## barium nickel oxide BaNiO3 (space group P63mc, no. 186), point defect Rb_Ba, 1/6 substitution
r2SCAN results
remark: doubtful
substitution energy E$_{sub}$: 4.82 eV

## CoS2O6F2 (space group P-3)
HSE06 results
theoretical largest E$_g$ near the Fermi energy: 4.891 eV
theoretical occupied-unoccupied gap: 4.891 eV
maximum local spin moment: 2.732 μB

## sillimanite (Al2SiO5) (space group Pnma), Ge substituting for Al (6-fold site), 1 in 8
PBEsol results
remark: doubtful
M$_{tot}$ per cell: 0.500 μB
maximum local spin moment: 0.140 μB

## HfTiNi2Si2 (space group Pmn21)
r2SCAN results
ΔE$_f$: -0.89 eV/atom

## Mn3Fe2Co6Ge (space group Imm2)
PET-OMat-S (machine-learned potential) results
ΔE$_f$: -0.12 eV/atom

## ZrTiV2N4 (space group R-3m), B substituting for N (next to 3 Ti and 3 Zr), 12.5% B
HSE06 results
N(E) within ~0.4 eV of E$_F$: 0.329 states/eV per atom

## InSbO$_3$ (space group R3m)
HSE06 results
cell parameter a: 5.950 angstrom
unit cell dimension c: 7.752 angstrom

## VZn$_2$O$_4$ (space group Imma), aluminum-for-zinc substitution (Al$_{\mathrm{Zn}}$) (6-fold site), 1/8 substitution
r2SCAN results
substitution energy E$_{sub}$: -4.15 eV

## Ca2AlF8 (space group C2/m), (100) surface, 13.1 Å film
mBEEF results
remark: doubtful: it includes the strain energy of another functional's geometry
specific surface energy: 0.71 J m⁻²

## TiZrS$_2$Se$_2$ (space group P2/m)
r²SCAN+D3(BJ) results
cell parameter a: 5.954 angstrom
b lattice parameter: 3.595 angstrom
unit cell dimension c: 6.240 angstrom
ρ$_{calc}$: 4.489 g/cc
mean nearest-neighbour distance: 2.507 angstrom
angle between the a and c axes of the conventional cell: 90.62 deg

## In$_2$BiSbTe$_6$ (space group Cm), neutral copper interstitial (Cu$_{\mathrm{i}}$), pure-element reservoirs, 30-atom supercell
OFR2 results
remark: doubtful: it includes the strain energy of another functional's geometry
E$_{form}$: 0.43 eV

## Rb4IrO4 (space group I4/m)
PBEsol results
remark: not the ground state; doubtful: the gap is so narrow that the bands may be inverted
directionally averaged hole effective mass (harmonic mean): 4.649 m_e

## La$_6$As$_2$SeS$_3$ (space group C2/m), neutral sulfur antisite on the arsenic site (S$_{\mathrm{As}}$), 36-atom simulation cell
PBEsol results
N(E) within ~0.4 eV of E$_F$: 0.482 states/eV per atom

## In$_2$Ti$_5$N$_3$ (space group R-3m)
r²SCAN+D3(BJ) results
N(E) within ~0.4 eV of E$_F$: 0.494 states/eV per atom

## Pd$_5$Mo (space group Cmmm), (010) face, thickness t = 17.4 Å
LDA results
theoretical electronic band gap: 0.00 eV

## Al$_2$CoTi (space group P4/mmm), neutral vacant aluminum site (Vac$_{\mathrm{Al}}$), 32-atom simulation cell
MVS results
N(E) within ~0.4 eV of E$_F$: 0.827 states/eV per atom

## Sn$_3$Zr$_5$C (space group P6$_3$/mcm), neutral vacant zirconium site (Vac$_{\mathrm{Zr}}$) (17-fold site), 36-atom simulation cell
HSE06 results
remark: doubtful: the average over energy may be far from the value at the Fermi level itself, and can even change the other way
N(E) within ~0.4 eV of E$_F$: 0.454 states/eV per atom

## CuNiYSi$_2$ (space group I-4m2), (100) face, thickness t = 5.9 Å
PBEsol results
specific surface energy: 1.97 J m⁻²

## NiMg$_5$ (space group P-62m)
LAK results
N(E) within ~0.4 eV of E$_F$: 0.425 states/eV per atom

## SrAg2Zn (space group R-3m), (11-20) surface, 9.1 Å film
PBEsol results
N(E) within ~0.2 eV of E$_F$: 0.387 states/eV per atom

## melilite-type CuSr$_2$Si$_2$O$_7$
HSE06 results
volume: 14.0 Å³ per atom

## TiCu$_2$Te$_3$, iodine-for-tellurium substitution (I$_{\mathrm{Te}}$) (next to 3 Cu and 2 Ti) in a sheet, with 16.7% iodine
PBEsol+SOC results
remark: doubtful
work function: 4.03 eV

## Al$_4$Cu$_4$S$_4$TeSe$_3$ (space group Pm)
HSE06 results
mixing enthalpy with respect to Ama2 CuAlSTe and Ama2 CuAlSSe: 13.70 meV atom⁻¹

## IrLaSbO$_6$ (space group P312), fluorine-for-oxygen substitution (F$_{\mathrm{O}}$), 1/18 substitution
HSE06 results
M$_{tot}$ per cell: 2 μB
maximum local spin moment: 0.674 μB